Simulation summary

crystal  symmetry  case  theory  remark  result
aqueous conversion of [Pb(C2H3O2)(H2O)3]⁺ (roughly square pyramidal, singlet, ligand bound by 2 carboxyl O) to [Pb(C2H3O2)(H2O)4]⁺ (square pyramidal, singlet, ligand bound by 1 carboxyl O)  -  balanced by liquid water; ligand, in any protonation state: acetate  LC-ωPBE-D3(BJ)/SMD//B3LYP-D4 with no outer waters  not checked against measurements  standard-state Gibbs free energy change (25 °C) 18.6 kJ mol⁻¹
Br-terminated Ge(111)  -  reaction H2(g) + Br* → H* + HBr(g) (exchange with a surface group; the two bonds swap partners) at a surface Ge atom, surface cell area 1.25 nm²  rev-vdW-DF2//r2SCAN+rVV10  not checked against measurements; a higher saddle may lie on the way  activation barrier from the adsorbed state 1.36 eV; apparent activation energy (TS relative to the separated reactants) 2.00 eV; reverse activation energy from the adsorbed products 1.52 eV; overall activation energy, largest rise from any state to a later one, with desorption included 2.00 eV
methylated a-SiO₂ (SiOCH model) with 2.8 Si-CH₃ and 1.4 OH per nm²  -  reaction PhCOOH → C7H5O2* + H* (by O-H scission, opening one of the surface's Si-O bonds; PhCOOH = benzoic acid), 1.45 nm² surface unit cell  optB88-vdW//r2SCAN+rVV10  not checked against measurements; one patch of a glass that a learned potential made; the slab may have a lower form  reaction energy with the products still adsorbed, referenced to the separated reactants -0.16 eV
h-BN-like AlN with 8.33% B substitution on the cation sublattice, layers constrained to be planar  -  lattice-matched in plane to wurtzite (0001), biaxially strained by +1%, one SQS supercell (Al₄₄B₄N₄₈)  DFT-PBEsol  not checked against measurements  ΔE vs. wurtzite film 315.7 meV per formula unit
orthorhombic HfO₂(100) film on an amorphous SiO₂ substrate  -  O atom (bonded to 1 O at 1.42 Å and 2 Hf at 2.03 to 2.16 Å; bonded to the added O; 0.1 Å into the orthorhombic HfO2 from the interface) at interstitial O (charge 0; 1.3 Å into the amorphous SiO2 from the interface) in a stack  HSE06 ΔSCF  atoms' shifts narrowly missed their lab check; one small model of the interface  core-level O 1s binding-energy shift (relative to the mean line inside the orthorhombic HfO2 without the defect) 2.75 eV
aminated (001) surface of monoclinic HfO₂, bearing bridging NH₂ and OH at 3.8 and 3.8 nm⁻², respectively, after adsorbing 1.9 HCl per nm²  -  surface unit cell of 1.05 nm²  r2SCAN+rVV10  a rebuilt layer, which a real surface needn't reach; the starting surface has a lower form  mean net atomic charge (Bader) of added H with 1 N neighbours 0.40 e; average H–N bond length of added H bonded to 1 N 1.015 angstrom
reaction Ru(hfac)2* + H* → Ru(hfac)* + Hhfac* on Ru(0001)  -  Hhfac: hexafluoroacetylacetone (enol), hfac: hexafluoroacetylacetonate  optB88-vdW//rev-vdW-DF2  this method puts whole depositions too far uphill  ΔE of reaction with adsorbates at infinite separation 0.87 eV
a-InGaZnO₄ at a low density of 5.53 g/cm³  -  O atom (bonded to 1 In, 1 Ga and 1 Zn; 2.86 Å from the defect) at an O vacancy holding one H (charge -1; as H on metal; the missing O was bonded to 1 In and 2 Ga; nearest metals Ga at 1.6 Å, In at 2.1 Å, Ga at 2.5 Å, Zn at 3.4 Å and In at 3.5 Å)  LAK on r2SCAN geometries  such values missed their lab check; a learned potential made the glass; metals trap two of the electrons, and in HSE06 such forms are almost never as stable as charge +1; includes a lasting rearrangement of the glass  C_Q(¹⁷O) 4.77 MHz
silicon–cadmium neutral-atom pair in isolation  -  screened-to-unscreened ratio of the internuclear potential, for the lowest state found  scalar-relativistic r2SCAN  not checked against measurements  screening function of the repulsive pair potential at 0.5 Å 0.0648; screening function of the repulsive pair potential at 0.6 Å 0.0448; screening function of the repulsive pair potential at 0.7 Å 0.0323; screening function of the repulsive pair potential at 0.8 Å 0.0232; screening function of the repulsive pair potential at 0.9 Å 0.0160; screening function of the repulsive pair potential at 1 Å 0.0111
amorphous 2:1:2 indium-gallium-zinc oxide  -  O atom (bonded to 2 Ga and 1 Zn; 3.65 Å from the defect) at an O vacancy holding one H (charge +1; as H on metal; the missing O was bonded to 1 In, 1 Ga and 1 Zn; nearest metals Ga at 1.8 Å, Zn at 1.9 Å, In at 2.2 Å, In at 3.5 Å and Ga at 3.5 Å)  HSE06 on r2SCAN geometries  such values missed their lab check; a learned potential made the glass  C_Q(¹⁷O) 4.59 MHz
non-crystalline Si₃N₄ with 4.3 surface NH₂ and 4.3 surface NH per square nanometer  -  reaction N-H* + Ru(EtCp)2 → N-Ru(EtCp)* + EtCpH (Ru(EtCp)2 = bis(ethylcyclopentadienyl)ruthenium) at a full inhibitor layer of acetic acid (bound by AcOH + NH2* → C2H3O2* + NH3; 4.3 per nm²), less one molecule per cell,, 1.16 nm² surface unit cell  ωB97M-V//r2SCAN+rVV10  not checked against measurements; its edge-sharing tetrahedra may be unusually reactive; one patch of a glass that a learned potential made; the slab has a lower form  reaction energy with the products still adsorbed, referenced to the separated reactants 1.36 eV
initially bare Al(111), after adsorbing 21.8 F per nm²  -  reaction F(g) → F(surface), 0.83 nm² cell  rev-vdW-DF2//r2SCAN+rVV10  r2SCAN+rVV10 missed its lab check; a rebuilt layer, which a real surface needn't reach  mean reaction energy between zero coverage and this coverage -5.74 eV
w-aluminum nitride  -  Si_Al, charge 0, spin 1/2, about Cs symmetry, nucleus: N with 4 Al at 1.87 to 1.88 Å, 3.52 Å from the atom with the most spin  r2SCAN on HSE06 geometries  this charge is never the stable one  ¹⁴N quadrupole coupling constant e²qQ/h -0.18 MHz; Voronoi atomic spin population ρ 0.040 electrons
amorphous Al2O3 between TaN(001) electrodes  -  N atom (bonded to 5 Ta at 2.07 to 2.26 Å; in the electrode's outer plane) in a stack  r2SCAN ΔSCF  atoms' shifts narrowly missed their lab check; one small model of the interface; the stack has a lower, rebuilt form  N 1s XPS peak position in binding energy (EF = 0, calibrated to one measured peak) 398.02 eV; ΔEB(N 1s) relative to the mean line inside the electrode 0.03 eV
gaseous W(vinyl)Cl5⁺  -  doublet, rearranged, cation of: pentachloro(vinyl)tungsten  ωB97X-D3(BJ)  -  ZPE correction 1.366 eV
gas-phase EI fragmentation SiBr₂I + e⁻ → [SiBr₂]⁺ + I + 2e⁻  -  -  ωB97M-V//ωB97X-D3(BJ)  not checked against measurements  thermochemical reaction threshold ΔE(0 K) 10.52 eV
clean Mo(110)  -  Cl atom (in Cl3MoO; bonded to Mo, and to 3 Mo of the surface) of the adsorbed product of the step MoOCl4 → MoOCl3* + Cl*, adsorbate coverage of 0.89 per nm²  RPBE ΔSCF on r2SCAN+rVV10 geometries  not checked against measurements; the product may have lower forms  BE(Cl 2p3/2) + Φ(adsorbate-free surface) − BE(Cl 2p3/2, Cl bonded to Mo in MoOCl₄ gas) -1.69 eV
F on O's site in amorphous In-Ga-Zn oxide (In:Ga:Zn = 5:1:6)  -  at an O site originally bonded to Zn at 1.99 Å, In at 2.05 Å, Zn at 2.12 Å, In at 2.31 Å, Fermi level at the conduction band minimum, against ½F2 and ½O2  DFT-r2SCAN  a learned potential made the glass; not checked against measurements; one site in one model; in a larger cell the conduction band may take its electrons; includes a lasting rearrangement of the glass  ΔEf (charge -1) 1.13 eV
AlH₃Br* → AlH₂Br* + H* step on the Al-terminated γ-TiAl(110) slab  -  -  optB88-vdW//rev-vdW-DF2  the same calculation in rev-vdW-DF2 missed its lab check; a bond is so stretched that an adsorbate may be little more than its pieces  activation barrier relative to the adsorbed reactant 0.18 eV
monoclinic (P21/c) HfO2 with Ce on 6.25% of the cation sites  -  clamped to the polar phase's (111) plane at -2% biaxial strain, in its own lowest orientation, one quasi-random Hf30Ce2O64 cell  DFT (LDA)  not checked against measurements; the monoclinic phase is strongly distorted  shortest edge length of the pseudo-cubic unit cell 4.997 angstrom; bpc (apc ≤ bpc ≤ cpc) 5.116 angstrom; longest pseudocubic axis 5.294 angstrom
Si(100)-(2×1), with one H on each dimer atom  -  reaction Si-H* + HfCp2Me2 → Si-Hf(C5H5)2Me* + CH4 (HfCp2Me2 = bis(cyclopentadienyl)dimethylhafnium), 1.18 nm² cell  optB88-vdW//r2SCAN+rVV10  not checked against measurements  reaction energy with the products still adsorbed, referenced to the separated reactants -1.38 eV; reaction energy including product desorption, relative to the separated reactants -1.13 eV; gaseous product desorption energy 0.26 eV
clean (0001) face of Al₂O₃ in the alpha phase  -  surface Al atom (bonded to 3 O, and to O of the adsorbate; 0.3 Å above the adsorbate-free surface's top heavy atom) beside intact adsorbed H2O2, adsorbate coverage of 0.73 per nm²  HSE06 ΔSCF on r2SCAN+rVV10 geometries  -  ΔBE(Al 2p3/2) vs. the substrate peak 0.22 eV
the gas-phase reaction TaCl3(NH2)2 → TaCl2(NH2)2 + Cl  -  -  PBE0-D3(BJ)  -  bond dissociation enthalpy (BDE) at 298 K 388.9 kJ mol⁻¹; entropy of reaction, ΔS_rxn (T = 298 K, P = 1 bar) 148 J/(mol K)
amorphous 1:1:4 indium-gallium-zinc oxide  -  O atom (bonded to 4 Zn; 3.55 Å from the defect) at an O vacancy holding two H (charge +2; as one H on metal and a hydroxyl; the missing O was bonded to 4 Zn; nearest metals Zn at 2.0 Å, Zn at 2.3 Å, Zn at 2.3 Å, Zn at 2.3 Å and Zn at 3.5 Å)  LAK on r2SCAN geometries  such values missed their lab check; a learned potential made the glass  C_Q(¹⁷O) 0.67 MHz
hydroxylated m-ZrO₂(1̄11) slab carrying 4.5 bridging OH per nm²  -  reaction [C2H3O2]* + Ru(tmm)(CO)3 → [C2H3O2]Ru(tmm)(CO)2* + CO (Ru(tmm)(CO)3 = tricarbonyl(trimethylenemethane)ruthenium) at a full inhibitor layer of acetic acid (bound by AcOH + OH* → C2H3O2* + H2O; 4.5 per nm²), at a gas pressure of 10 Pa, in a 1.33 nm² simulation cell  transition-state theory on rev-vdW-DF2//r2SCAN+rVV10  not checked against measurements; with estimated vibrations  Arrhenius activation energy for reaction from the adsorbed state (250 °C) 2.17 eV; log10(k/s⁻¹) from the adsorbed state at 250 °C -7.8; log10(k_−1/s⁻¹) for the reverse step at 250 °C 9.8; EA (Arrhenius) for volatile product desorption at 250 °C 0.31 eV; log10 k_des (k_des in s⁻¹) for the gaseous product at 250 °C 11.2; base-10 logarithm of the reactive sticking coefficient, 250 °C -20.4
niobium metal  Im3̄m, #229  freestanding 2.35 nm thick membrane with (110) surface orientation, made, 10-atomic-layer-thick film  PBEsol on rescaled r2SCAN geometries  this method missed its lab check on elements' work functions  workfunction ϕ 4.60 eV
Co substituted for Si at the (011) twin boundary in TiSi₂ (C54 structure)  -  solute density 0.88 per nm², axis labels chosen so that a < b < c  DFT-PBEsol  not checked against measurements  most-stable-site segregation energy, bulk TiSi₂ same-site reference, negative when bound -0.62 eV
Ca1 Hg3  P6₃/mmc, #194  relaxed using the r2SCAN functional  LAK + Boltzmann transport with a constant mean free path  the same calculation in r2SCAN missed its lab check; a component's sign depends on the scattering that is assumed  ordinary RH at 295 K (H ∥ a, low-field limit, negative if electron-like) -2.75 ×10⁻¹⁰ m³/C; weak-field ordinary Hall constant at 295 K for a c-axis field (positive if hole-like) 0.547 ×10⁻¹⁰ m³/C; ordinary RH at 295 K (low-field limit, directional average, negative if electron-like) -1.65 ×10⁻¹⁰ m³/C
clean Cu(110)  -  recoil ejection of Cu from the surface, kick along the outward normal to the Cu atom, which has 11 Cu-Cu bonds to the surface and lies 1.14 Å below the highest atom, 0.72 nm² cell at 0 K  RPBE on r2SCAN geometries  the same calculation in r2SCAN missed its lab check on differences between elements' cohesive energies  frozen-geometry removal energy E_rem of neutral Cu 3.67 eV
a-TiO₂ (4.1 OH/nm²)  -  H2O adsorbed on a full inhibitor layer of (dimethylamino)trimethylsilane (bound by SiMe3(NMe2) + H* → SiC3H9* + C2H7N; 3.4 per nm²), 1.46 nm² surface unit cell  transition-state theory on optB88-vdW//r2SCAN+rVV10  r2SCAN+rVV10 missed its lab check on layers' densities and losses; one patch of a glass that a learned potential made  Arrhenius activation energy for molecular desorption (250 °C) 0.34 eV; log10 of the molecular desorption rate constant in s⁻¹ at 150 °C 11.0; log10 of the molecular desorption rate constant in s⁻¹ at 250 °C 11.8; log10 of the molecular desorption rate constant in s⁻¹ at 350 °C 12.3; log10 of the molecular desorption rate constant in s⁻¹ at 450 °C 12.7
4H-silicon carbide  -  nearest-neighbor N_C–B_C pair, 4H polytype, charge +1, spin 1/2, on the hexagonal site of C and the quasi-cubic site of C, about C1 symmetry, nucleus: Si with 3 C at 1.87 to 1.90 Å and 1 B at 2.00 Å, 2.0 Å from the atom with the most spin  DD-PBE0 on HSE06 geometries  -  Voronoi atomic spin population ρ 0.090 electrons
Mo substituting for Al at the Σ5 (310)[001] symmetric tilt grain boundary in CsCl-type NiAl  -  1.29 solute atoms per nm²  DFT-r2SCAN  not checked against measurements  most-stable-site segregation energy, bulk NiAl same-site reference, negative when bound -0.45 eV